First-principles data

crystal; symmetry; functional; reflectance dip wavelength [nm]; R_min at the reflectivity dip [%]
L21 YPd₂In; -; r²SCAN; 460; 20
Mn2Si; I4/mmm; r²SCAN; 510; 50